| Compound | Functional | Ionisation energy [eV] | Electron affinity [eV] |
|---|---|---|---|
| ⅔ As + ⅓ H on Si(111) at +1.4% strain | DFT-HSE06 | 5.39 | 4.36 |
| diamond C(111) surface with 2/3 ML H and 1/3 ML NH2 at a strain of +3% | r²SCAN | 3.55 | -0.642 |